When an isolated neutral Na–Ir atom pair (lowest electronic state obtained, classical binary collision, repulsive part of the potential only, energy in the centre-of-mass frame) is calculated with scalar-relativistic LDA (remark: not checked against measurements), the transport cross section at 100 eV is 3.53 Å², the transport cross section at 300 eV is 2.18 Å², the transport cross section at 1000 eV is 1.13 Å² and the transport cross section at 3000 eV is 0.566 Å².